Zn2STe (space group P-4m2) was studied in TASK, where its harmonic mean of the directional hole effective masses equals 0.329 m_0.